{"compound": "hexagonal Mg4FeGaO7", "space_group": "P63/mmc, no. 194", "method": "PBE+U", "net magnetic moment [μB/atom]": 0.4}
{"compound": "C15 MgCu2", "system": "pressure: 15 GPa", "method": "DFT (PBEsol)", "remark": "without LO-TO splitting", "highest zone-center phonon frequency [cm-1]": 392}
{"compound": "orthorhombic AuAg9In2", "space_group": "Cmmm, no. 65", "system": "-0.8% uniaxial strain parallel to [100]", "method": "DFT (r2SCAN)", "remark": "doubtful", "energy relative to the unstrained cell [meV/atom]": 0.496}
{"compound": "rhombohedral ordered Mg0.5Cd0.5Sn0.5Ge0.5O3", "space_group": "R3, no. 146", "method": "GLLB-SC", "mean electron effective mass [m_e]": 0.29}